Calculated properties

We ran LC-ωPBE-D3(BJ)/SMD//B3LYP-D4 on HF2⁻-mediated Si–O bond scission in aqueous Si(CH2Cl)(CH3)2-OSiH3 (a molecular model of a silylated oxide or low-dielectric-constant film) (explicit solvation by 3 further H2O, 1 mol dm⁻³ etchant, by an associative mechanism) (remark: this method missed its lab check; the change with temperature is unreliable) and found that its log10 of the Eyring rate constant per bond (s⁻¹) at 80 °C and 1 M etchant is -0.9.
When the complex formed by C on a lattice site and Bi on a lattice site (C_Ge–Bi_Ge) in alpha-Ge (at the measured lattice, charge +1, atom: Ge with 1 C at 2.08 Å and 3 Ge at 2.48 to 2.50 Å, 2.1 Å from the defect) is calculated with r²SCAN ΔSCF (remark: such values missed their lab check; one k-point can split like atoms by about 0.3 eV), the Ge 2p XPS chemical shift relative to the defect-free host is 0.54 eV, the initial-state component of the germanium 2p XPS chemical shift, referenced to the defect-free host is 0.47 eV and the final-state contribution to the Ge 2p core-level shift relative to the perfect crystal is 0.07 eV.
When Hf on Al's site next to interstitial H in wurtzite AlN [P63mc] (charge -1, spin 1/2, about C1 symmetry, nucleus: Al with 4 N at 1.87 to 1.90 Å, 5.25 Å from the atom with the most spin) is calculated with HSE06 (remark: rough, as it's sensitive to the k-mesh; the isotropic part lacks core polarization), the smallest-magnitude principal value of the ²⁷Al hyperfine tensor is 30.6 MHz, the intermediate-magnitude principal value of the ²⁷Al hyperfine tensor is 30.6 MHz and the largest-magnitude principal value of the ²⁷Al hyperfine tensor is 34.2 MHz.
When a Zn atom (bonded to 5 O; 2.83 Å from the defect) at two interstitial H from a split H2 (charge 0; as one H on metal and a hydroxyl; the metals nearest to either H are Zn at 1.6 Å, In at 2.7 Å, In at 2.8 Å, Zn at 2.8 Å and In at 3.1 Å) in amorphous mixed oxide of indium, gallium and zinc in the atomic proportions 2:1:2 is calculated with HSE06 on r²SCAN geometries (remark: such values missed their lab check; a learned potential made the glass), the C_Q (e²qQ/h) of ⁶⁷Zn is 20.6 MHz.
When interstitial Rh in beta-Si3N4 [P63/m] (charge -3, atom: Si with 4 N at 1.82 to 1.93 Å and 1 Rh at 2.38 Å, 2.4 Å from the defect) is calculated with r²SCAN (remark: metastable, as the same atoms form a lower defect), the net Bader charge on Si in the ground state is 2.67 e and the change in Si Bader charge relative to the perfect crystal is -0.41 e.
We ran PBEsol ΔSCF on r²SCAN+rVV10 geometries on an F atom (bonded to C; one of 3 alike) of intact adsorbed CF3COOH on bare cubic TaN(100), distorted (coverage 0.65 per nm²) (remark: its lab check passed, but had no case like this; the thin slab distorts; the surface is metastable, as it has a lower form; the slab is probably too thin, so it may be 0.4 eV off) and found that its F 1s BE (vs. EF, one-point calibration to experiment) is 687.94 eV.
When the elementary step SiClOCH(CH3)2* → SiOCH(CH3)2* + Cl* at the Si/Ti-terminated (0001) surface of Ti5Si3 is calculated with optB88-vdW//rev-vdW-DF2 (remark: not checked against measurements; the program warned about an electronic state), the reaction energy for separately adsorbed reactants and products is -0.75 eV.
When Pr-substituted m-phase Hf0.5Zr0.5O2 (P21/c) with a Pr cation fraction of 6.25% and a compensating O-vacancy fraction of 1.56% (zero stress, one Hf15Zr15Pr2O63 special quasirandom structure (SQS)) is calculated with r²SCAN+rVV10 (remark: not checked against measurements), the energy relative to the polar orthorhombic Pca2_1 phase is -14.3 meV per formula unit.